{"formula": "rhombohedral RbAgBr2", "sg": "R-3m", "case": "on the lattice of RbKBr2", "xc": "r²SCAN0+SOC", "calculated direct band gap [eV]": 4.375}
{"formula": "Cu", "case": "+2% uniaxial strain along [001], other dimensions held", "xc": "PET-OMAD-S (machine-learned potential)", "strain energy [meV atom⁻¹]": 2.591, "uniaxial stress (tension positive) [GPa]": 3.579}
{"formula": "orthorhombic Ca2SnTe3", "sg": "Immm", "case": "+2% uniaxial strain along [010]", "xc": "HISS+SOC", "calculated Eg [eV]": 1.56}
{"formula": "tetragonal WTi4C5", "sg": "I4/m", "xc": "GGA-PBEsol", "formation energy from the elements [eV/atom]": -0.82}
{"formula": "monoclinic AsPTe3", "sg": "P2/m", "xc": "HSE06+D3(BJ)", "volume per atom [A^3/atom]": 24.9}
{"formula": "orthorhombic BaMgIn2Ge", "sg": "Imm2", "xc": "GGA-PBEsol", "mean density of states in a window of roughly ±0.2 eV centred on EF [states/eV per atom]": 0.444, "Voigt–Reuss–Hill shear modulus [GPa]": 18.72, "modulus of elasticity (Hill average) [GPa]": 49.02, "intraband plasma frequency ωp (isotropic average) [eV]": 2.905, "product of resistivity and electron mean free path, averaged over directions [10⁻¹⁶ Ω m²]": 29.41, "Poisson's ratio νH in the Hill approximation": 0.309}
{"formula": "triclinic ZnCd2Al2Se6", "sg": "P1", "xc": "optB86b-vdW", "calculated Eg [eV]": 1.49}
{"formula": "orthorhombic perovskite LaGaO3", "case": "-0.75% biaxial strain in the (001) plane", "xc": "r²SCAN", "lowest zone-center optical phonon frequency (negative if imaginary) [cm^-1]": 54.53, "average ε∞": 4.637, "directionally averaged long-wavelength refractive index": 2.153}
{"formula": "tetragonal Mg2Pt", "sg": "I4/mcm", "case": "on the lattice of Mg2Ni", "xc": "N12-SX", "mean density of states in a window of roughly ±0.2 eV centred on EF [states/eV per atom]": 0.143}
{"formula": "In2Ga2AlP5", "sg": "Imm2", "xc": "PET-OMat-S (machine-learned potential)", "volume per atom [A^3/atom]": 22.9}
{"formula": "orthorhombic ordered Sn0.5Ge0.25Si0.25", "sg": "Pmm2", "case": "at 2 GPa", "xc": "PET-OMat-S (machine-learned potential)", "volume per atom [A^3/atom]": 27.8}
{"formula": "hexagonal AgCuGa2O4", "sg": "P-6m2", "case": "-3.6% biaxial strain in the (0001) plane, other dimensions held", "xc": "GGA-PBEsol", "lowest zone-center optical phonon frequency (negative if imaginary) [cm^-1]": 37.70}
{"formula": "tetragonal GaAsO4", "sg": "I-4", "xc": "r²SCAN", "lowest zone-center optical phonon frequency (negative if imaginary) [cm^-1]": 137.6}
{"formula": "zinc blende BeO", "case": "-1% biaxial strain in the (110) plane", "xc": "r²SCAN", "density [g cm⁻³]": 3.073, "mean nearest-neighbour (NN) spacing [Å]": 1.632, "shortest O nearest-neighbour distance [Å]": 1.632, "first-shell O bond distance (max.) [Å]": 1.643, "lattice strain Δd/d0 of the (110) planes [%]": 0.400, "observed": "unstrained BeO (P63mc): density 3.01 g/cm³ (theoretical density)"}
{"formula": "rhombohedral BeZn3SeTe3", "sg": "R3m", "xc": "r²SCAN", "volume per atom [A^3/atom]": 25.8}
{"formula": "cubic ordered K1.5Li0.5O", "sg": "Pn-3m", "xc": "HSE", "formation energy from the elements [eV/atom]": -0.97}
{"formula": "trigonal ordered Cs0.5Li0.5ZnP", "sg": "P-3m1", "xc": "PET-OMat-S (machine-learned potential)", "formation energy from the elements [eV/atom]": -0.46}
{"formula": "cubic ordered Hf0.5Ti0.5Ni2", "sg": "F-43m", "xc": "MS1", "volume per atom [A^3/atom]": 12.7}
{"formula": "tetragonal BeAg2SnTe4", "sg": "I-42m", "xc": "PET-OMAD-S (machine-learned potential)", "bulk modulus [GPa]": 47}
{"formula": "orthorhombic Ta3Nb2Bi", "sg": "Cmmm", "xc": "SevenNet-l3i5 (machine-learned potential)", "remark": "doubtful: it relaxed to a cell whose proportions differ from the given one's by over 8%", "bulk modulus [GPa]": 172}
{"formula": "rock salt TiC", "sg": "Fm-3m", "xc": "HSE", "mean density of states in a window of roughly ±0.4 eV centred on EF [states/eV per atom]": 0.101, "ω_max(Γ) of the simulation cell [cm^-1]": 677.6}
{"formula": "Ca3Zn2P4", "sg": "C2/m", "xc": "LAK", "remark": "doubtful: it includes the strain energy of another functional's geometry", "formation energy from the elements [eV/atom]": -0.96}
{"formula": "tetragonal Al3P2Sb", "sg": "I-4m2", "case": "-1% biaxial strain in the (001) plane", "xc": "SOGGA", "volume per atom [A^3/atom]": 22.7}
{"formula": "monoclinic ordered Pb2SnSTe1.5Se0.5", "sg": "C2", "xc": "PET-OMat-S (machine-learned potential)", "remark": "doubtful: the cell and its end members may not have kept one structure", "formation energy referenced to the Imm2 phases of Pb2SnSSe2 and Pb2SnSTe2 [meV atom⁻¹]": 5.681}